Within PET-MAD-S 1.6 (machine-learned potential), the MgBe$_2$Se$_3$(010) surface [Cc] (5.8 Å slab) is found to have a surface energy of 0.55 J/m². Within SOGGA, the LiYbPb(11$\bar{2}$0) surface [P$\bar{6}$m2] (7.3 Å slab) (remark: doubtful: it includes the strain energy of another functional's geometry) is found to have a surface energy of 0.86 J/m². A neutral Ti monovacancy (v$_{\mathrm{Ti}}$) in Ti$_2$VAu [P4$_2$/mmc] (relative to the pure elements, supercell of 32 atoms) was studied in r²SCAN, where its defect formation energy equals 2.13 eV. A (100)-cut slab of PdAuSn$_6$Sb$_2$ (ca. 12 Å thick, in the ordered crystal's own setting, outermost Sn sites occupied by Pb) was studied in HSE, where its computed band gap equals 0.00 eV. ordered SrPb$_2$I$_{5.5}$Br$_{0.5}$ [Pm] was studied in rVV10, where its volume equals 42.8 Å³ per atom. Y$_4$Pd$_2$Ag [R$\bar{3}$m] was studied in BEEF-vdW, where its computed band gap equals 0.00 eV. Within HSE, the SrCuP(11$\bar{2}$0) surface [P$\bar{6}$m2] (18.2 Å slab) (remark: doubtful) is found to have an electron affinity of 2.78 eV. Within GGA-PBEsol, Ag$_2$HgSiS$_3$Se [Cm] is found to have a bulk modulus of 58 GPa. Within TPSSh, RbICl [P$\bar{1}$] is found to have a computed widest gap near the Fermi level of 2.829 eV and a computed gap between filled and empty levels of 2.829 eV. Within SevenNet-0+D3(BJ) (machine-learned potential), Sb substituting for Mg in akimotoite (MgSiO3) [R-3] (1 in 14) is found to have a substitution energy of 6.63 eV. Within HSE, ordered Nb$_2$WSi$_{1.5}$Ge$_{0.5}$ [Amm2] is found to have a density of states within about 0.4 eV of the Fermi level of 0.449 states/eV per atom and an energy of mixing from Nb2WSi2 and Nb2WGe2 in the P4/mbm structure of 0.117 meV/atom. An ultrathin sheet of Hf$_4$VS$_8$Se$_2$ [Cm] (2L) was studied in HSE06+D3(BJ) (remark: doubtful: the reference from which the result counts may be unsound), where its electron affinity equals 5.64 eV. Zn substituting for In (site 2 of 3) in In5GaN6 [P2] (1 in 10) was studied in HSE, where its computed widest gap near the Fermi level equals 0.752 eV and its computed gap between filled and empty levels equals 0.000 eV. the IrSbTe(001) surface [P2$_1$3] (9.6 Å slab) was studied in vdW-DF-cx, where its ionization potential equals 4.87 eV. the Ba$_2$Ag$_2$S$_2$Se(001) surface [C2/m] (11.9 Å slab) was studied in HSE, where its electron affinity equals 2.64 eV. Neutral antisite C on the Si sublattice (C$_{\mathrm{Si}}$) in CeCr$_2$CSi$_2$ [P4/mmm] (relative to the pure elements, supercell of 24 atoms) was studied in MACE-MPA-0 (machine-learned potential), where its defect formation energy equals 2.21 eV. Within r²SCAN, Au$_2$CuPbTe$_4$ [Fmm2] is found to have a volume of 31.1 Å³ per atom. P replacing O (P$_{\mathrm{O}}$) (5-fold site) in perovskite YTiO$_3$ [Pnma] (on 1 of 24 sublattice sites) was studied in r²SCAN, where its lattice constant a equals 5.769 Å, its lattice constant b equals 7.662 Å, its lattice constant c equals 5.376 Å, its mean distance from the doped site to its 2 nearest neighbours equals 2.255 Å and its change in volume per atom equals 3.224 %. Within HSE, the Mg$_3$PtAu$_2$(101) surface [P4/mmm] (6.0 Å slab) is found to have a computed band gap of 0.00 eV. The (010) surface of CaLaAgTe3 [P21/m] (6.5 Å film) was studied in SevenNet-l3i5+D3(BJ) (machine-learned potential), where its surface energy equals 0.91 J/m². Within r²SCAN, the NiAu$_2$Zn$_3$(101) surface [P4/mmm] (8.6 Å slab) is found to have a computed band gap of 0.00 eV. Within r²SCAN+rVV10, C replacing B (C$_{\mathrm{B}}$) in YFeCo$_3$B [P6/mmm] (on 1 of 6 sublattice sites) is found to have a density of states within about 0.4 eV of the Fermi level of 0.697 states/eV per atom, a spin polarisation near the Fermi level of -46.32 %, a net spin moment of the cell of 31.43 μB and a largest spin moment on one atom of 2.949 μB. Mg$_3$ZrCu$_8$ [P3m1] was studied in r²SCAN+rVV10, where its density of states within about 0.4 eV of the Fermi level equals 0.412 states/eV per atom. VRu4Si3 [P4/mmm] was studied in GGA-PBEsol, where its density of states within about 0.4 eV of the Fermi level equals 0.534 states/eV per atom, its spin polarisation near the Fermi level equals 52.26 % and its largest spin moment on one atom equals 0.904 μB.